Relaxed structures from a DFT study of the reaction Ga-N-H* + SiH2Cl2 → Ga-N-SiH2Cl* + HCl (next cycle's ligand exchange; following N-H* + GaMe3 → N-GaMe2* + CH4 and then N-GaMe2* + NH3 → N-GaMe(NH2)* + CH4 and then N-GaMe(NH2)* + NH3 → N-Ga(NH2)2* + CH4; the grafted Ga is bonded to one N and one NH2 of the surface) on β-Si3N4(0001) with 6.0 NH2 and 6.0 NH per nm²

They can include metastable forms, forms that only their symmetry keeps from distorting, and reference structures, such as a clean host or a free molecule. Many lattices were held, and may come from another functional. Learned potentials proposed many of the starting structures, and made any amorphous part.

A slab (2 Cl, 1 Ga, 50 H, 71 N and 46 Si atoms), relaxed in r2SCAN+rVV10 with the first 60 atoms held:
170
Lattice="13.1581 0 0 -6.5791 11.3953 0 0 0 27.5" pbc="T T F"
H 10.907 0.976 6
H 6.859 1.361 6
H 1.971 1.461 6
H 4.328 4.775 6
H 0.28 5.159 6
H 8.55 5.26 6
H -2.251 8.573 6
H 6.859 8.958 6
H 1.971 9.058 6
H 4.546 1.866 6.36
H -0.657 2.727 6.36
H 9.268 3.005 6.359
H -2.033 5.664 6.36
H 5.922 6.525 6.36
H 2.69 6.803 6.359
H 4.546 9.463 6.36
H -0.657 10.323 6.36
H -3.89 10.602 6.359
N 8.772 0 7.197
Si 10.487 0.212 7.197
Si 7.731 1.378 7.197
Si 1.52 2.207 7.197
N -0.203 2.392 7.197
N 4.609 2.426 7.197
N 8.752 2.779 7.197
N 2.193 3.798 7.197
Si 3.908 4.011 7.197
Si 1.152 5.177 7.197
Si 8.099 6.006 7.197
N -1.97 6.225 7.197
N 6.376 6.19 7.197
N 2.173 6.577 7.197
N -4.386 7.597 7.197
Si -2.672 7.809 7.197
Si 7.731 8.975 7.197
Si 1.52 9.804 7.197
N -0.203 9.989 7.197
N 4.609 10.023 7.197
N -4.406 10.375 7.197
N 4.386 0 8.649
N 10.985 1.02 8.649
N 1.97 1.372 8.649
N 6.782 1.406 8.649
Si 5.059 1.591 8.649
Si -1.152 2.42 8.649
Si 9.251 3.586 8.649
N -2.193 3.798 8.649
N 4.406 4.818 8.649
N 0.203 5.205 8.649
N 8.549 5.171 8.649
Si -1.52 5.39 8.649
Si 5.427 6.218 8.649
Si 2.672 7.384 8.649
N 4.386 7.597 8.649
N -2.173 8.617 8.649
N 1.97 8.969 8.649
N 6.782 9.003 8.649
Si 5.059 9.188 8.649
Si -1.152 10.017 8.649
Si -3.908 11.183 8.649
Si 10.501 0.19 10.099
Si 7.743 1.386 10.1
Si 1.504 2.209 10.099
N -0.221 2.395 10.094
N 4.623 2.418 10.09
N 8.763 2.79 10.095
N 2.194 3.799 10.125
Si 3.914 3.998 10.099
Si 1.159 5.186 10.098
Si 8.087 6.017 10.099
N -1.966 6.213 10.093
N 6.357 6.193 10.101
N 2.185 6.586 10.092
N 8.765 7.607 10.122
Si -2.671 7.8 10.102
Si 7.725 8.994 10.119
Si 1.506 9.808 10.086
N -0.215 9.985 10.091
N 4.622 9.998 10.123
N -4.405 10.391 10.089
N 2.199 11.392 10.121
N 10.992 0.999 11.549
N 1.952 1.378 11.547
N 6.807 1.408 11.55
Si 5.094 1.575 11.537
Si 9.243 3.614 11.545
N 8.545 5.192 11.548
Si 2.673 7.396 11.543
N 1.952 8.969 11.538
Si -1.169 9.998 11.546
Si -3.896 11.209 11.533
Si -1.168 2.411 11.552
N -2.194 3.803 11.65
N 4.405 4.801 11.558
N 0.215 5.22 11.55
Si -1.507 5.392 11.555
Si 5.418 6.206 11.565
N -2.162 8.592 11.554
N 6.8 9.034 11.597
Si 5.076 9.204 11.63
N -2.181 11.394 11.61
N 4.386 7.598 11.682
N -0.156 2.434 12.934
N 4.562 2.422 12.912
N 8.709 2.757 12.917
N 6.424 6.197 12.945
N -2 6.26 12.942
N 2.181 6.51 12.933
N -0.169 10.01 12.933
N -4.354 10.349 12.915
Si 10.472 0.217 13.006
Si 7.704 1.383 13.044
Si 1.54 2.196 13.016
Si 3.896 3.98 12.995
Si 1.14 5.146 13.01
Si 8.122 6.022 13.012
Si -2.671 7.833 13.034
Si 1.515 9.847 12.953
N 4.531 10.025 13.042
N -4.376 7.599 13.143
Si 7.779 9.001 13.056
N 8.766 0.015 13.156
N 2.192 3.79 13.166
H 4.169 1.788 13.608
H -0.458 3.164 13.585
H -2.374 5.627 13.648
H 2.958 6.408 13.584
H -3.605 10.324 13.607
H -0.524 10.644 13.648
H 9.195 3.069 13.747
H 6.018 6.696 13.736
H 1.729 7.944 14.268
N 2.101 1.38 14.423
H 11.923 1.436 14.355
N 0.148 5.079 14.42
N -2.266 8.723 14.442
N 2.009 8.923 14.377
N 10.991 1.041 14.458
N 6.782 1.346 14.464
N 4.369 4.784 14.454
N 8.64 5.2 14.453
H 1.853 0.412 14.576
H 6.028 1.986 14.645
H 5.367 4.824 14.628
H -0.498 5.839 14.583
Ga 3.983 9.064 14.607
N 7.068 9.196 14.596
H 8.102 4.388 14.729
H -1.319 8.939 14.715
H 6.565 10.068 14.708
H 10.369 1.766 14.795
H 4.428 6.641 14.947
H 6.531 8.441 15.022
H 8.71 5.835 15.241
H -2.873 8.619 15.243
H 1.544 9.337 15.226
H 7.029 0.748 15.253
H 2.072 1.914 15.281
H 3.894 4.408 15.267
H 0.636 4.828 15.27
N 4.765 7.531 15.318
H 4.2 11.249 15.675
N 3.939 10.344 16.177
H 4.588 7.49 16.319
H 2.914 10.451 16.418
Cl 0.877 10.465 16.77
H 6.274 9.989 17.331
Si 4.848 10.164 17.663
H 4.628 11.334 18.533
Cl 4.189 8.507 18.666

A slab (2 Cl, 1 Ga, 50 H, 71 N and 46 Si atoms), relaxed in r2SCAN+rVV10 with the first 60 atoms held:
170
Lattice="13.1581 0 0 -6.5791 11.3953 0 0 0 27.5" pbc="T T F"
H 10.907 0.976 6
H 6.859 1.361 6
H 1.971 1.461 6
H 4.328 4.775 6
H 0.28 5.159 6
H 8.55 5.26 6
H -2.251 8.573 6
H 6.859 8.958 6
H 1.971 9.058 6
H 4.546 1.866 6.36
H -0.657 2.727 6.36
H 9.268 3.005 6.359
H -2.033 5.664 6.36
H 5.922 6.525 6.36
H 2.69 6.803 6.359
H 4.546 9.463 6.36
H -0.657 10.323 6.36
H -3.89 10.602 6.359
N 8.772 0 7.197
Si 10.487 0.212 7.197
Si 7.731 1.378 7.197
Si 1.52 2.207 7.197
N -0.203 2.392 7.197
N 4.609 2.426 7.197
N 8.752 2.779 7.197
N 2.193 3.798 7.197
Si 3.908 4.011 7.197
Si 1.152 5.177 7.197
Si 8.099 6.006 7.197
N -1.97 6.225 7.197
N 6.376 6.19 7.197
N 2.173 6.577 7.197
N -4.386 7.597 7.197
Si -2.672 7.809 7.197
Si 7.731 8.975 7.197
Si 1.52 9.804 7.197
N -0.203 9.989 7.197
N 4.609 10.023 7.197
N -4.406 10.375 7.197
N 4.386 0 8.649
N 10.985 1.02 8.649
N 1.97 1.372 8.649
N 6.782 1.406 8.649
Si 5.059 1.591 8.649
Si -1.152 2.42 8.649
Si 9.251 3.586 8.649
N -2.193 3.798 8.649
N 4.406 4.818 8.649
N 0.203 5.205 8.649
N 8.549 5.171 8.649
Si -1.52 5.39 8.649
Si 5.427 6.218 8.649
Si 2.672 7.384 8.649
N 4.386 7.597 8.649
N -2.173 8.617 8.649
N 1.97 8.969 8.649
N 6.782 9.003 8.649
Si 5.059 9.188 8.649
Si -1.152 10.017 8.649
Si -3.908 11.183 8.649
Si 10.501 0.189 10.091
Si 7.743 1.391 10.1
Si 1.507 2.211 10.097
N -0.217 2.401 10.089
N 4.619 2.417 10.087
N 8.766 2.791 10.101
N 2.193 3.801 10.126
Si 3.914 3.999 10.099
Si 1.157 5.188 10.099
Si 8.087 6.011 10.105
N -1.964 6.216 10.09
N 6.358 6.189 10.101
N 2.181 6.59 10.095
N 8.765 7.604 10.119
Si -2.673 7.8 10.099
Si 7.723 8.99 10.119
Si 1.506 9.807 10.089
N -0.215 9.986 10.092
N 4.617 9.997 10.121
N -4.408 10.391 10.089
N 2.2 11.393 10.129
N 11.003 1.006 11.542
N 1.942 1.377 11.549
N 6.8 1.407 11.548
Si 5.084 1.571 11.532
Si -1.167 2.431 11.537
Si 2.675 7.395 11.548
N -2.161 8.594 11.549
N 1.948 8.969 11.549
Si -1.171 9.999 11.547
Si -3.906 11.205 11.536
Si 9.241 3.615 11.563
N -2.194 3.812 11.641
N 4.404 4.796 11.56
N 0.216 5.228 11.554
N 8.536 5.186 11.557
Si -1.508 5.402 11.555
Si 5.422 6.199 11.568
N 6.794 9.033 11.593
Si 5.072 9.188 11.623
N -2.189 11.391 11.609
N 4.386 7.588 11.666
N 4.536 2.409 12.905
N -0.166 2.464 12.933
N 8.739 2.737 12.932
N -2.002 6.263 12.943
N -0.173 10.028 12.939
N -4.37 10.35 12.92
Si 10.466 0.18 12.951
Si 7.702 1.391 13.035
Si 1.538 2.208 13.013
Si 3.897 3.979 13
Si 1.142 5.163 13.016
Si 8.117 6.01 13.035
N 6.419 6.191 12.951
N 2.177 6.532 12.951
Si -2.689 7.83 13.018
Si 1.511 9.853 12.957
N 4.509 10.002 13.025
N -4.387 7.598 13.117
Si 7.766 8.994 13.057
N 8.773 0.019 13.166
N 2.188 3.801 13.165
H -0.428 3.252 13.539
H 4.126 1.777 13.593
H -2.443 5.632 13.616
H 2.958 6.426 13.597
H -3.613 10.307 13.603
H -0.492 10.729 13.614
H 6.005 6.672 13.75
H 9.203 2.975 13.807
H 12.003 1.543 14.076
H 1.738 7.97 14.329
N 11.142 1.045 14.38
N 6.699 1.269 14.423
N 2.075 1.381 14.42
N 0.139 5.074 14.41
N -2.295 8.739 14.421
N 2.002 8.957 14.415
H 1.846 0.404 14.543
H 5.978 1.978 14.479
N 4.377 4.771 14.457
N 8.697 5.259 14.461
H 5.373 4.814 14.638
H -0.57 5.78 14.551
N 7.066 9.159 14.6
H -1.341 8.962 14.654
Ga 4.026 9.131 14.682
H 8.428 4.358 14.838
H 6.619 10.041 14.814
H 10.482 1.69 14.909
H 4.401 6.652 14.901
H 6.545 8.399 15.037
H 11.361 0.331 15.106
H 8.874 5.898 15.226
H -2.878 8.598 15.234
H 1.569 9.35 15.249
H 7.283 1.335 15.262
H 2.015 1.894 15.29
H 3.897 4.407 15.272
H 0.593 4.814 15.276
N 4.738 7.527 15.302
N 4.103 10.363 16.149
Cl 9.205 2.37 16.231
H 3.338 11.039 16.21
H 4.566 7.445 16.302
H 6.095 9.449 17.55
Si 4.722 9.981 17.685
Cl 3.653 8.452 18.622
H 4.656 11.135 18.602

A slab (2 Cl, 1 Ga, 50 H, 71 N and 46 Si atoms), relaxed in r2SCAN+rVV10 with the first 60 atoms held:
170
Lattice="13.1581 0 0 -6.5791 11.3953 0 0 0 27.5" pbc="T T F"
H 10.907 0.976 6
H 6.859 1.361 6
H 1.971 1.461 6
H 4.328 4.775 6
H 0.28 5.159 6
H 8.55 5.26 6
H -2.251 8.573 6
H 6.859 8.958 6
H 1.971 9.058 6
H 4.546 1.866 6.36
H -0.657 2.727 6.36
H 9.268 3.005 6.359
H -2.033 5.664 6.36
H 5.922 6.525 6.36
H 2.69 6.803 6.359
H 4.546 9.463 6.36
H -0.657 10.323 6.36
H -3.89 10.602 6.359
N 8.772 0 7.197
Si 10.487 0.212 7.197
Si 7.731 1.378 7.197
Si 1.52 2.207 7.197
N -0.203 2.392 7.197
N 4.609 2.426 7.197
N 8.752 2.779 7.197
N 2.193 3.798 7.197
Si 3.908 4.011 7.197
Si 1.152 5.177 7.197
Si 8.099 6.006 7.197
N -1.97 6.225 7.197
N 6.376 6.19 7.197
N 2.173 6.577 7.197
N -4.386 7.597 7.197
Si -2.672 7.809 7.197
Si 7.731 8.975 7.197
Si 1.52 9.804 7.197
N -0.203 9.989 7.197
N 4.609 10.023 7.197
N -4.406 10.375 7.197
N 4.386 0 8.649
N 10.985 1.02 8.649
N 1.97 1.372 8.649
N 6.782 1.406 8.649
Si 5.059 1.591 8.649
Si -1.152 2.42 8.649
Si 9.251 3.586 8.649
N -2.193 3.798 8.649
N 4.406 4.818 8.649
N 0.203 5.205 8.649
N 8.549 5.171 8.649
Si -1.52 5.39 8.649
Si 5.427 6.218 8.649
Si 2.672 7.384 8.649
N 4.386 7.597 8.649
N -2.173 8.617 8.649
N 1.97 8.969 8.649
N 6.782 9.003 8.649
Si 5.059 9.188 8.649
Si -1.152 10.017 8.649
Si -3.908 11.183 8.649
Si 10.499 0.19 10.096
Si 7.742 1.386 10.1
Si 1.505 2.21 10.098
N -0.219 2.396 10.092
N 4.623 2.417 10.09
N 8.763 2.79 10.096
N 2.195 3.799 10.126
Si 3.915 3.998 10.099
Si 1.16 5.186 10.098
Si 8.088 6.016 10.1
N -1.965 6.214 10.092
N 6.358 6.194 10.102
N 2.186 6.587 10.092
N 8.765 7.606 10.121
Si -2.672 7.8 10.102
Si 7.724 8.993 10.118
Si 1.506 9.807 10.086
N -0.215 9.984 10.091
N 4.621 9.998 10.124
N -4.405 10.391 10.089
N 2.198 11.391 10.118
N 10.989 1.002 11.543
N 1.953 1.379 11.547
N 6.805 1.402 11.549
Si 5.094 1.574 11.537
Si -1.168 2.413 11.55
Si 9.243 3.614 11.548
Si 2.674 7.396 11.544
N 1.952 8.969 11.538
Si -1.169 9.998 11.546
Si -3.898 11.209 11.533
N -2.193 3.805 11.647
N 4.406 4.802 11.559
N 0.216 5.221 11.55
N 8.547 5.194 11.55
Si -1.505 5.392 11.552
Si 5.42 6.207 11.567
N -2.162 8.593 11.552
N 6.8 9.033 11.597
Si 5.076 9.206 11.632
N -2.182 11.394 11.61
N 4.388 7.599 11.686
N -0.153 2.437 12.928
N 4.562 2.422 12.913
N 8.707 2.757 12.919
N -1.995 6.262 12.94
N 2.183 6.51 12.933
N -0.172 10.007 12.933
N -4.356 10.349 12.915
Si 10.47 0.222 13
Si 7.702 1.384 13.045
Si 1.541 2.198 13.015
Si 3.898 3.981 12.997
Si 1.141 5.147 13.01
Si 8.124 6.024 13.014
N 6.426 6.193 12.951
Si -2.669 7.833 13.032
Si 1.512 9.848 12.952
N 4.533 10.031 13.044
N -4.373 7.599 13.136
Si 7.779 8.998 13.054
N 8.764 0.016 13.151
N 2.194 3.791 13.17
H 4.171 1.789 13.61
H -0.464 3.151 13.59
H -2.356 5.624 13.648
H 2.961 6.405 13.584
H -3.607 10.324 13.606
H 6.021 6.698 13.739
H -0.53 10.635 13.653
H 9.095 3.149 13.767
H 11.965 1.364 14.344
H 1.736 7.943 14.257
N 11 1.052 14.445
N 2.094 1.377 14.424
N 0.149 5.087 14.423
N -2.277 8.715 14.448
N 2.005 8.924 14.374
N 6.784 1.347 14.467
N 4.373 4.79 14.454
N 8.645 5.201 14.457
H 1.848 0.407 14.567
H 5.372 4.839 14.618
H -0.491 5.855 14.576
Ga 3.974 9.082 14.613
N 7.071 9.186 14.596
H 10.445 1.865 14.69
H 6.028 1.984 14.651
H -1.339 8.933 14.748
H 6.571 10.06 14.713
H 8.052 4.456 14.803
H 4.417 6.66 14.955
H 6.53 8.433 15.023
H 8.839 5.843 15.217
H -2.916 8.632 15.227
H 1.531 9.328 15.223
H 7.028 0.743 15.252
H 2.054 1.904 15.286
H 3.911 4.408 15.271
H 0.649 4.861 15.273
N 4.749 7.55 15.331
H 4.144 11.289 15.655
N 3.908 10.377 16.166
H 4.564 7.509 16.331
H 2.884 10.457 16.416
Cl 0.841 10.431 16.769
H 6.268 10.113 17.287
Si 4.842 10.241 17.64
H 11.171 0.014 18.505
Cl 4.261 8.569 18.665

A slab (2 Cl, 1 Ga, 50 H, 71 N and 46 Si atoms), relaxed in r2SCAN+rVV10 with the first 60 atoms held:
170
Lattice="13.1581 0 0 -6.5791 11.3953 0 0 0 27.5" pbc="T T F"
H 10.907 0.976 6
H 6.859 1.361 6
H 1.971 1.461 6
H 4.328 4.775 6
H 0.28 5.159 6
H 8.55 5.26 6
H -2.251 8.573 6
H 6.859 8.958 6
H 1.971 9.058 6
H 4.546 1.866 6.36
H -0.657 2.727 6.36
H 9.268 3.005 6.359
H -2.033 5.664 6.36
H 5.922 6.525 6.36
H 2.69 6.803 6.359
H 4.546 9.463 6.36
H -0.657 10.323 6.36
H -3.89 10.602 6.359
N 8.772 0 7.197
Si 10.487 0.212 7.197
Si 7.731 1.378 7.197
Si 1.52 2.207 7.197
N -0.203 2.392 7.197
N 4.609 2.426 7.197
N 8.752 2.779 7.197
N 2.193 3.798 7.197
Si 3.908 4.011 7.197
Si 1.152 5.177 7.197
Si 8.099 6.006 7.197
N -1.97 6.225 7.197
N 6.376 6.19 7.197
N 2.173 6.577 7.197
N -4.386 7.597 7.197
Si -2.672 7.809 7.197
Si 7.731 8.975 7.197
Si 1.52 9.804 7.197
N -0.203 9.989 7.197
N 4.609 10.023 7.197
N -4.406 10.375 7.197
N 4.386 0 8.649
N 10.985 1.02 8.649
N 1.97 1.372 8.649
N 6.782 1.406 8.649
Si 5.059 1.591 8.649
Si -1.152 2.42 8.649
Si 9.251 3.586 8.649
N -2.193 3.798 8.649
N 4.406 4.818 8.649
N 0.203 5.205 8.649
N 8.549 5.171 8.649
Si -1.52 5.39 8.649
Si 5.427 6.218 8.649
Si 2.672 7.384 8.649
N 4.386 7.597 8.649
N -2.173 8.617 8.649
N 1.97 8.969 8.649
N 6.782 9.003 8.649
Si 5.059 9.188 8.649
Si -1.152 10.017 8.649
Si -3.908 11.183 8.649
Si 10.5 0.19 10.097
Si 7.743 1.386 10.1
Si 1.504 2.209 10.099
N -0.22 2.396 10.093
N 4.622 2.417 10.089
N 8.763 2.79 10.095
N 2.194 3.799 10.126
Si 3.915 3.998 10.099
Si 1.159 5.186 10.098
Si 8.087 6.016 10.099
N -1.965 6.213 10.092
N 6.357 6.194 10.102
N 2.185 6.587 10.093
N -4.393 7.607 10.122
Si -2.671 7.8 10.102
Si 7.725 8.993 10.119
Si 1.506 9.807 10.087
N -0.215 9.984 10.09
N 4.622 9.998 10.123
N -4.405 10.391 10.089
N 2.199 11.391 10.119
N 10.99 1.001 11.546
N 1.951 1.378 11.549
N 6.805 1.405 11.548
Si 5.092 1.574 11.536
Si 9.242 3.614 11.546
N 8.546 5.194 11.549
Si 2.674 7.396 11.545
N 1.952 8.969 11.539
Si -1.169 9.998 11.545
Si -3.898 11.208 11.534
Si -1.168 2.412 11.551
N -2.194 3.804 11.647
N 4.405 4.801 11.559
N 0.216 5.22 11.551
Si -1.506 5.392 11.553
Si 5.419 6.206 11.567
N -2.161 8.591 11.553
N 6.8 9.032 11.597
Si 5.076 9.205 11.631
N -2.182 11.393 11.609
N 4.387 7.599 11.684
N -0.157 2.437 12.933
N 4.56 2.42 12.911
N 8.705 2.758 12.917
N 6.426 6.195 12.949
N -1.999 6.259 12.94
N 2.181 6.513 12.935
N -0.171 10.012 12.933
N -4.355 10.347 12.916
Si 10.47 0.219 13.002
Si 7.702 1.385 13.042
Si 1.539 2.197 13.017
Si 3.897 3.98 12.996
Si 1.141 5.148 13.011
Si 8.123 6.022 13.014
Si -2.67 7.832 13.032
Si 1.514 9.849 12.953
N 4.532 10.029 13.041
N -4.374 7.597 13.143
Si 7.779 8.998 13.055
N 8.764 0.017 13.15
N 2.192 3.791 13.169
H 4.169 1.787 13.608
H -0.46 3.164 13.586
H -2.367 5.623 13.645
H 2.956 6.412 13.589
H -3.606 10.321 13.608
H -0.522 10.656 13.642
H 6.019 6.695 13.74
H 9.139 3.116 13.758
H 11.925 1.429 14.348
H 1.727 7.956 14.286
N 2.094 1.376 14.425
N 0.148 5.085 14.422
N -2.262 8.719 14.44
N 2.008 8.935 14.383
N 10.986 1.047 14.452
N 6.778 1.34 14.461
N 4.376 4.782 14.455
N 8.645 5.195 14.454
H 1.845 0.407 14.571
H 6.03 1.985 14.649
H 5.376 4.831 14.613
H -0.498 5.847 14.577
Ga 3.984 9.072 14.609
N 7.065 9.189 14.594
H -1.315 8.945 14.701
H 6.562 10.062 14.706
H 10.372 1.792 14.761
H 8.072 4.422 14.771
H 4.414 6.641 14.947
H 6.528 8.434 15.019
H 8.798 5.831 15.228
H -2.862 8.613 15.246
H 1.55 9.358 15.23
H 7.04 0.754 15.254
H 2.054 1.904 15.286
H 3.92 4.393 15.272
H 0.643 4.851 15.273
N 4.75 7.533 15.316
H 4.193 11.266 15.654
N 3.962 10.357 16.173
H 4.584 7.497 16.318
H 2.941 10.448 16.439
Cl 0.91 10.485 16.79
H 6.346 10.19 17.263
Si 4.92 10.244 17.633
H 4.624 11.385 18.518
Cl 4.439 8.536 18.654

A slab (2 Cl, 1 Ga, 50 H, 71 N and 46 Si atoms), relaxed in r2SCAN+rVV10 with the first 60 atoms held:
170
Lattice="13.1581 0 0 -6.5791 11.3953 0 0 0 27.5" pbc="T T F"
H 10.907 0.976 6
H 6.859 1.361 6
H 1.971 1.461 6
H 4.328 4.775 6
H 0.28 5.159 6
H 8.55 5.26 6
H -2.251 8.573 6
H 6.859 8.958 6
H 1.971 9.058 6
H 4.546 1.866 6.36
H -0.657 2.727 6.36
H 9.268 3.005 6.359
H -2.033 5.664 6.36
H 5.922 6.525 6.36
H 2.69 6.803 6.359
H 4.546 9.463 6.36
H -0.657 10.323 6.36
H -3.89 10.602 6.359
N 8.772 0 7.197
Si 10.487 0.212 7.197
Si 7.731 1.378 7.197
Si 1.52 2.207 7.197
N -0.203 2.392 7.197
N 4.609 2.426 7.197
N 8.752 2.779 7.197
N 2.193 3.798 7.197
Si 3.908 4.011 7.197
Si 1.152 5.177 7.197
Si 8.099 6.006 7.197
N -1.97 6.225 7.197
N 6.376 6.19 7.197
N 2.173 6.577 7.197
N -4.386 7.597 7.197
Si -2.672 7.809 7.197
Si 7.731 8.975 7.197
Si 1.52 9.804 7.197
N -0.203 9.989 7.197
N 4.609 10.023 7.197
N -4.406 10.375 7.197
N 4.386 0 8.649
N 10.985 1.02 8.649
N 1.97 1.372 8.649
N 6.782 1.406 8.649
Si 5.059 1.591 8.649
Si -1.152 2.42 8.649
Si 9.251 3.586 8.649
N -2.193 3.798 8.649
N 4.406 4.818 8.649
N 0.203 5.205 8.649
N 8.549 5.171 8.649
Si -1.52 5.39 8.649
Si 5.427 6.218 8.649
Si 2.672 7.384 8.649
N 4.386 7.597 8.649
N -2.173 8.617 8.649
N 1.97 8.969 8.649
N 6.782 9.003 8.649
Si 5.059 9.188 8.649
Si -1.152 10.017 8.649
Si -3.908 11.183 8.649
Si 10.501 0.193 10.103
Si 7.745 1.389 10.095
Si 1.503 2.209 10.099
N -0.221 2.395 10.095
N 4.617 2.418 10.085
N 8.764 2.791 10.092
N 2.191 3.799 10.125
Si 3.911 4 10.099
Si 1.157 5.186 10.101
Si 8.086 6.014 10.099
N -1.965 6.21 10.093
N 6.356 6.193 10.102
N 2.183 6.589 10.097
N -4.392 7.604 10.123
Si -2.67 7.796 10.101
Si 7.727 8.992 10.115
Si 1.509 9.808 10.088
N -0.213 9.982 10.091
N 4.619 9.998 10.119
N -4.404 10.39 10.087
N 2.199 11.393 10.12
N 1.95 1.378 11.549
N 6.8 1.421 11.539
Si 5.085 1.573 11.529
Si 9.243 3.612 11.547
N 8.542 5.186 11.546
N 1.955 8.971 11.546
Si -1.167 9.992 11.547
Si -3.896 11.208 11.531
N 10.996 0.996 11.557
Si -1.166 2.407 11.558
N 4.4 4.801 11.56
N 0.215 5.222 11.555
Si -1.508 5.388 11.557
Si 5.419 6.203 11.569
Si 2.671 7.395 11.553
N -2.159 8.587 11.553
N 6.8 9.029 11.59
Si 5.077 9.201 11.619
N -2.179 11.389 11.605
N 10.963 3.798 11.651
N 4.386 7.596 11.684
N -0.163 2.425 12.944
N 4.546 2.413 12.9
N 8.719 2.754 12.926
N 6.426 6.19 12.946
N -2.003 6.253 12.943
N -0.17 10.007 12.941
N -4.351 10.341 12.908
Si 10.476 0.222 13.023
Si 7.703 1.384 13.017
Si 1.534 2.197 13.019
Si 3.891 3.974 12.994
Si 1.137 5.157 13.019
Si 8.122 6.009 13.016
N 2.162 6.537 12.953
Si -2.675 7.824 13.027
Si 7.784 8.992 13.041
Si 1.517 9.858 12.951
N 4.533 10.025 13.028
N 8.764 0.022 13.132
N -4.378 7.591 13.144
N 2.186 3.796 13.167
H 4.153 1.78 13.597
H -0.46 3.16 13.591
H -2.418 5.622 13.63
H 2.918 6.463 13.63
H -3.608 10.319 13.605
H -0.5 10.705 13.613
H 9.416 2.824 13.66
H 6.014 6.669 13.749
N 6.709 1.279 14.403
N 2.106 1.377 14.422
N 0.142 5.078 14.426
N 8.678 5.196 14.437
N -2.272 8.724 14.431
N 2.036 9.034 14.449
N 10.903 1.055 14.476
H 11.751 1.603 14.507
N 4.387 4.739 14.464
H 1.681 8.081 14.528
H 1.834 0.414 14.569
H 6.025 1.997 14.581
H 8.283 4.289 14.646
H 5.389 4.77 14.622
H -0.532 5.819 14.567
Ga 4.039 9.032 14.574
N 7.05 9.21 14.573
H 6.498 10.062 14.581
H -1.317 8.949 14.662
H 4.414 6.558 14.89
H 6.504 8.44 14.962
H 10.165 1.411 15.071
N 4.771 7.455 15.229
H -2.845 8.571 15.249
H 7.154 0.937 15.252
H 2.047 1.908 15.281
H 3.924 4.347 15.276
H 0.635 4.863 15.284
H 8.677 5.784 15.263
H 1.712 9.596 15.255
H 4.33 11.095 15.92
H 4.652 7.43 16.239
N 4.448 10.125 16.247
H 5.447 9.959 16.387
Cl 1.857 11.252 16.819
Cl 2.153 8.197 17.687
Si 3.609 9.69 17.786
H 4.708 8.774 18.248
H 3.526 10.672 18.876
